Calculated properties

With r²SCAN on HSE06 geometries, we obtain for an osmium substitutional on zinc in zinc(II) oxide (ZnO) (charge +1, spin 3/2, about Cs symmetry, nucleus: Zn with 4 O at 1.95 Å, 3.47 Å from the atom with the most spin, mean of 2 alike) (remark: the ground state is unsure) a zinc-67 nuclear quadrupole coupling constant (NQCC) of 10.5 MHz and a N↑ − N↓ in the atom's Voronoi cell of 0.016 electrons.
With DD-PBE0 on HSE06 geometries, we obtain for the oxygen vacancy adjacent to a zinc substitutional on aluminum in alpha-aluminium oxide (R-3c, no. 167) (charge +2, spin 1/2, about C1 symmetry, nucleus: Zn with 5 O at 1.90 to 2.01 Å, part of the defect, 2.0 Å from the atom with the most spin) a zinc-67 nuclear quadrupole coupling constant (NQCC) of 6.94 MHz and a N↑ − N↓ in the atom's Voronoi cell of 0.115 electrons.
Calculations on a zinc-on-gallium antisite adjacent to a tungsten substitutional on indium in IGZO (InGaZnO₄) (P2/m, no. 10) (Ga and Zn ordered in rows, charge +1, spin 1/2, on the In site with 6 O at a mean 2.19 Å, about C1 symmetry, nucleus: Zn with 4 O at 1.96 to 2.04 Å, 3.61 Å from the atom with the most spin) with r²SCAN on HSE06 geometries yield a zinc-67 nuclear quadrupole coupling constant (NQCC) of 8.40 MHz and a N↑ − N↓ in the atom's Voronoi cell of 0.002 electrons.